Calculated properties

1. Co<sub>2</sub>Ni<sub>2</sub>Cu<sub>3</sub>Pd (Pmm2): EAM (force field) shear modulus (Hill average) 52.56 GPa, Young's modulus (Hill average) 140.0 GPa, highest zone-centre vibration of the computed cell 288.3 cm⁻¹, energy of mixing from CoNiCu2 and CoNiPd2 in the Pmm2 structure 6.030 meV/atom, Poisson's ratio (Hill average) 0.332, longitudinal speed of sound in a polycrystal 4.750 km/s
2. ZrSnS<sub>2</sub>Se<sub>2</sub> (Pm): rev-vdW-DF2 shear modulus (Hill average) 16.23 GPa, Young's modulus (Hill average) 41.43 GPa, Poisson's ratio (Hill average) 0.277
3. MgZnSnO<sub>4</sub> (Imma): rigid-ion Morse (force field) shear modulus (Hill average) 49.49 GPa, Young's modulus (Hill average) 134.0 GPa
4. LuScGa<sub>2</sub>O<sub>6</sub> (P-3m1): GGA-PBEsol shear modulus (Hill average) 83.61 GPa, Young's modulus (Hill average) 219.0 GPa, highest zone-centre vibration of the computed cell 685.4 cm⁻¹, Poisson's ratio (Hill average) 0.309, longitudinal speed of sound in a polycrystal 6.744 km/s, transverse speed of sound in a polycrystal 3.542 km/s